At the r2SCAN+rVV10 with HSE06 band edges level, Cu3Au-type VIr3 (100)/defect chalcopyrite ZnAl2Se4 (100) (remark: this method failed a lab check: a barrier's change between two metals on one substrate) shows a φBn of 1.83 eV and a φBp of 1.40 eV.

At the r2SCAN+rVV10 with HSE06 band edges level, full-Heusler Co2FeAl (110)/tetragonal Ga2AsP (100) [zincblende (110)] (remark: this method failed a lab check: a barrier's change between two metals on one substrate) shows a φBn of 0.689 eV and a φBp of 1.07 eV.

According to r2SCAN+rVV10 with HSE06 band edges, Cmcm VB(010) on Fm-3m CaF2(110), fit 2 (remark: this method failed a lab check: a barrier's change between two metals on one substrate) has a φBn of 2.11 eV and a φBp of 7.38 eV.

According to r2SCAN+rVV10 with HSE06 band edges, orthorhombic TiSi (210)/tetragonal AgYTe2 (001) (remark: this method failed a lab check: a barrier's change between two metals on one substrate) has a φBn of 0.472 eV and a φBp of 0.965 eV.

According to r2SCAN+rVV10 with HSE06 band edges, cubic LaPd3 (100)/P-AuBr (001) (remark: this method failed a lab check: a barrier's change between two metals on one substrate) has a φBn of 1.89 eV and a φBp of 0.614 eV.

At the r2SCAN+rVV10 with HSE06 band edges level, cubic Pd3Sn (100)/cubic Ge (100) (remark: this method failed a lab check: a barrier's change between two metals on one substrate) shows a φBn of 0.577 eV and a φBp of 0.0938 eV.

At the r2SCAN+rVV10 with HSE06 band edges level, α-Al (100)/trirutile ZnSb2O6 (100) (remark: this method failed a lab check: a barrier's change between two metals on one substrate) shows a φBn of -0.678 eV and a φBp of 3.49 eV.

At the r2SCAN+rVV10 with HSE06 band edges level, cubic TiIr3 (100)/tetragonal PbF4 (001) (remark: this method failed a lab check: a barrier's change between two metals on one substrate) shows a φBn of 0.0173 eV and a φBp of 3.74 eV.